Simulation summary

Task: estimate the LAK on r2SCAN geometries result for an O atom (bonded to 2 In and 1 Ga; 3.86 Å from the defect) at an O vacancy (charge +2; the missing O was bonded to 4 In; nearest metals In at 2.2 Å, In at 2.4 Å, In at 2.5 Å, In at 2.5 Å and In at 3.0 Å) in amorphous multicomponent oxide with In, Ga and Zn cations in a mole ratio of 3:2:1 (remark: such values missed their lab check; a learned potential made the glass).
Answer: ¹⁷O quadrupole coupling C_Q (eQV_zz/h) 4.50 MHz